Simulation summary

We ran DFT-HSE06 on Cd3S2Se [Imm2] and found that its calculated band gap is 1.85 eV. We ran PBE0@PBE on the (100) surface of MgZn2SeTe2 [Imm2] (8.5 Å film) and found that its calculated band gap is 3.57 eV.